Computed values

PBE predicts that C1 Ge2 Si2 Sn1 (I-4m2, no. 119) has a density of states within about 0.2 eV of the Fermi level of 0.240 states/eV per atom.

PW91 predicts that Si5 W1 Zr4 (R-3m, no. 166) (remark: doubtful) has a density of states within about 0.2 eV of the Fermi level of 0.368 states/eV per atom.

PBEsol gives HfZrNbN3 (P3m1) (+2.4% biaxial strain in the (0001) plane, other dimensions held) a density of states within about 0.2 eV of the Fermi level of 0.367 states/eV per atom, an energy relative to the unstrained cell of 24.85 meV/atom and a mean in-plane stress, positive in tension of 14.29 GPa.

PBE predicts that K1 Sn2 (Fd-3m, no. 227) (remark: doubtful) has a density of states within about 0.2 eV of the Fermi level of 0.957 states/eV per atom.